Simulation summary

Q: What does r²SCAN give for Ba<sub>3</sub>Rh<sub>2</sub>HfO<sub>9</sub> in P-3m1 (at 300 K)?
A: The cubic forces at classical thermal displacements percent of harmonic is 17, the four phonon percent of heat carrying phonons scattering is 11 and the tunnelling percent of conductivity is 9.

Task: estimate the r²SCAN with spin–orbit coupling result for Au2O3 in Fdd2 (remark: The undoped crystal's own electrons and holes change the coefficient by 10 μV/K or more up to 10¹⁸ per cm³ at 900 K, and the second set's often at heavier doping and lower temperature too. Those values hang on the gap, and on giving electrons and holes the same relaxation time. r2SCAN usually makes a gap too narrow. HSE06 gives these bands a gap of 2.47 eV).
Answer: undoped Seebeck coefficient with scattering by density of states (900 K) -656 μV/K

Q: What does r²SCAN+U+rVV10 and HSE06 give for VWSe2S2 in P-6m2?
A: The strongest infrared line is 338 cm-1, the strongest infrared line's intensity is 8.47 km/mol, the total infrared intensity is 16.4 km/mol and the highest polar longitudinal frequency is 428 cm-1.

Q: What does HSE06 with spin–orbit coupling give for Ba3AsN in P63/mmc?
A: The undoped Seebeck coefficient (a, 900 K) is -209 μV/K and the undoped Seebeck coefficient (c, 900 K) is 353 μV/K.

Task: estimate the r²SCAN result for SnF<sub>3</sub> in Fm-3m.
Answer: energy above hull 36 meV/atom, cohesive energy 4.04 eV/atom, density 3.54 g/cm³ and formation energy with spin-orbit coupling -2.560 eV/atom

Q: What does r²SCAN+rVV10 give for CrMo<sub>2</sub>Se<sub>4</sub>S<sub>2</sub> in Pc (at 600 K)?
A: The frequency below which heat is carried in 100 nm grains (50%) is 87 cm-1 and the frequency below which heat is carried in 100 nm grains (90%) is 148 cm-1.

Q: What does r²SCAN give for Cu<sub>2</sub>GaAlSe<sub>4</sub> in I-4?
A: The refractive indices for light polarised (across c) is 2.848 and the refractive indices for light polarised (along c) is 2.848.

Q: What does r²SCAN give for CaY<sub>2</sub>O<sub>4</sub> in Fd-3m?
A: The nearest neighbours (Y–O) is 2.28 Å and the nearest neighbours (Ca–O) is 2.29 Å.

Task: estimate the HSE06 with spin–orbit coupling result for Be<sub>2</sub>SnGeP<sub>4</sub> in I-4.
Answer: undoped conductivity over relaxation time (900 K) 0.00041 ×10¹⁸ per Ω m s

Q: What does r²SCAN give for RbBe2P3O10 in C2/c (at 300 K)?
A: The frequency below which heat is carried (50%) is 82 cm-1 and the frequency below which heat is carried (90%) is 384 cm-1.

Q: What does r²SCAN give for Sc<sub>2</sub>InN in P6<sub>3</sub>/mmc?
A: The plasma energy is 4.3 eV, the root mean square Fermi speed is 0.47 ×10⁶ m/s, the coupling weighted logarithmic mean phonon energy is 23 meV, the coupling weighted root mean square phonon energy is 33 meV, the lambda times mean square phonon energy is 360 meV² and the phonon energy below which half of lambda lies is 27 meV.

Q: What does r²SCAN+rVV10 give for chalcopyrite In<sub>0.5</sub>Al<sub>0.5</sub>As in I-42d?
A: The nearest neighbours (Al–As) is 2.45 Å and the nearest neighbours (In–As) is 2.63 Å.